DFT results

r2SCAN run on MgV₆O₁₅ (No. 8), (201) facet, half a layer of O termination above Mg and, on the other side, half a layer of O termination above V finished: average surface formation energy = 0.32 J m-2, directionally averaged mean tensile surface stress f = -0.6 N/m